Calculated properties

[rev-vdW-DF2] CH3CH2I adsorbed on Pt(111): d(I_ads–Pt_surf), shortest = 2.70 Å, d_C–H of the adsorbed species = 1.10 Å, d_C–C of the adsorbed species = 1.50 Å, d_C–I of the adsorbed species = 2.26 Å